4-atom Rh cluster on α-cristobalite SiO2(101) with 4.9 Cl per 100 Å² | r2SCAN+rVV10 (remark: this method missed its lab check; reactions weren't searched for, so a lower one may exist) | ΔE (surface-bond-breaking vs lowest-energy intact configuration): -2.65 eV